DFT results

Mo3RuCo2Si3 (P3m1, no. 156), gallium atom occupying a silicon lattice site (next to 3 Co, 3 Mo, 1 Ru and 3 Si), 1/12 substitution by PBEsol → electronic DOS in a window of about ±0.4 eV centered on the Fermi energy 0.593 states/eV per atom
CaCuO2 (P4/mmm), W substituting for Ca, 12.5% W by BEEF-vdW → electronic DOS in a window of about ±0.4 eV centered on the Fermi energy 0.312 states/eV per atom
HfTa3Si2 (Fmm2) by LDA → electronic DOS in a window of about ±0.4 eV centered on the Fermi energy 0.575 states/eV per atom
HfTa5C5 (C2/m, no. 12), neutral nitrogen interstitial defect, 33-atom host supercell by HSE06 → electronic DOS in a window of about ±0.4 eV centered on the Fermi energy 0.250 states/eV per atom
Sr3Cd4La (P4/mmm) by vdW-DF-cx → electronic DOS in a window of about ±0.4 eV centered on the Fermi energy 0.787 states/eV per atom
Sc2TiPt9 (P4/mmm, no. 123), neutral vacant platinum site (site 3 of 4), 24-atom host supercell by BEEF-vdW → electronic DOS in a window of about ±0.4 eV centered on the Fermi energy 0.547 states/eV per atom
MgMnIn4Se8 (R3m) by BEEF-vdW (remark: not the ground state) → electronic DOS in a window of about ±0.4 eV centered on the Fermi energy 0.133 states/eV per atom, near-EF spin polarization 80.56 %, highest spin moment of any atom 4.307 μB
NbWS2Se2 (Cm, no. 8), neutral vacant sulfur site (site 4 of 4), 24-atom host supercell by vdW-DF3-opt1 → electronic DOS in a window of about ±0.4 eV centered on the Fermi energy 0.513 states/eV per atom
Ti4C3Bi (R-3m, no. 166), neutral vacant titanium site (6-fold site), 32-atom host supercell by r²SCAN+SOC → electronic DOS in a window of about ±0.4 eV centered on the Fermi energy 0.467 states/eV per atom
Ti5Te4 (I4/m, no. 87) by GAM → electronic DOS in a window of about ±0.4 eV centered on the Fermi energy 0.777 states/eV per atom
Hf3GaN2 (P63/mmc, no. 194) by HLE17 → electronic DOS in a window of about ±0.4 eV centered on the Fermi energy 0.393 states/eV per atom
Au12Ag3Ga (P4/mmm), neutral Au vacancy (site 3 of 5), 32-atom cell by r²SCAN+D3(BJ)+SOC → electronic DOS in a window of about ±0.4 eV centered on the Fermi energy 0.312 states/eV per atom
Ti6NiBi2 (P31m, no. 157), neutral vacant titanium site (13-fold site), 27-atom host supercell by PBEsol → electronic DOS in a window of about ±0.4 eV centered on the Fermi energy 1.115 states/eV per atom
V3Mo4 (R-3, no. 148), iron atom occupying a molybdenum lattice site (next to 2 Mo and 6 V), 1/16 substitution by LDA → electronic DOS in a window of about ±0.4 eV centered on the Fermi energy 0.699 states/eV per atom
Ni12Sn3Sb (P4/mmm, no. 123) by SOGGA → electronic DOS in a window of about ±0.4 eV centered on the Fermi energy 0.629 states/eV per atom
CaZnIn5 (P4/mmm, no. 123), sodium atom occupying a calcium lattice site, 1/4 substitution by HISS → electronic DOS in a window of about ±0.4 eV centered on the Fermi energy 0.371 states/eV per atom